Simulation summary

PBEsol on rescaled r2SCAN geometries gives a Cl interstitial defect in hexagonal Ti₂AlN (titanium aluminum nitride) [#194] (in equilibrium with Cl₂ at 1 bar, compound phases excluded) (remark: not checked against measurements) a log10 of the chlorine solubility (atoms per host atom) at 100 °C of -30.2, a log10 of the chlorine solubility (atoms per host atom) at 400 °C of -19.1 and a log10 of the chlorine solubility (atoms per host atom) at 800 °C of -13.9. r²SCAN predicts that an In atom (bonded to 6 O; 2.77 Å from the defect) at interstitial H (charge +1; as a hydroxyl; nearest metals In at 2.5 Å, In at 2.6 Å, In at 2.8 Å, Ga at 2.8 Å and In at 3.1 Å) in amorphous In-Ga-O with In:Ga = 2:1 (remark: not checked against measurements; a learned potential made the glass; without the cell's charged background, about 0.2 eV higher per unit of positive charge; with the core hole its sign may differ) has an initial-state ΔBE(In 1s) vs. the In mean in the defect-free film of -0.08 eV and an initial-state In 1s core-level binding energy shift relative to the same atom in the defect-free structure of 0.28 eV. LDA on r2SCAN+rVV10 geometries predicts that a free-standing (101) film of 8 cation layers cut from polar orthorhombic (Pca21) HfO2 (polar axis c, with 3 NH3 taken up on each face per 36 Å² cell) (remark: not checked against measurements; includes the effect of the field from its faces' net charge; the bare film is only metastable; it may have no barrier to the lower form; only metastable) has a mean NH₃ uptake energy per molecule, relative to the adsorbate-free film (negative if downhill) of -1.365 eV. PBEsol on r2SCAN+rVV10 geometries predicts that a Pca2_1 Hf₀.₅Zr₀.₅O₂(001) ferroelectric capacitor with RuAl(110) top and bottom electrodes in short circuit (N = 8 cation planes, ordered alloy, CsCl-type RuAl electrodes strained to the film, abrupt, single domain, P zero in cubic fluorite, 1/2 extra H per outermost cation at the top interface, P pointing away from the bottom interface) (remark: not checked against measurements) has an E⊥ in the film (normal to the film plane, negative if opposing P) of 1.5 MV/cm.